First-principles data

ordered TiNi2In0.5Ga0.5 (P4/mmm) by PET-OMat-S (machine-learned potential) -> wavenumber of the lowest-lying optical phonon at the Brillouin zone centre (negative if imaginary) 63.68 cm⁻¹
strontium copper vanadium oxide (SrCu3V4O12) (C2/m) by r²SCAN -> calculated band gap on the k-point mesh, which may exceed the true gap (0 if below 0.1 eV) 0.00 eV
W-Ir-Co compound WIr2Co (Amm2) by MACE-MPA-0 (machine-learned potential) -> B0 360 GPa
hexagonal FeGe, +2.4% uniaxial strain along [11-20] by r²SCAN -> near-Fermi-level density of states (DOS, window half-width ≈ 0.2 eV) 0.519 states/eV per atom, spin polarization ratio near the Fermi energy 0.90 %, largest atomic spin magnetic moment 2.414 μB [measured: unstrained FeGe (hexagonal, P6/mmm): ordered moment = 1.67 μB (for Fe, 4.2 K)]